Computed values

compound  space group  case  theory  substitution energy [eV]
D022 TaPd3  I4/mmm  point defect Sn_{Pd} (site 2 of 2), 1 in 27  DFT (PBEsol)  1.12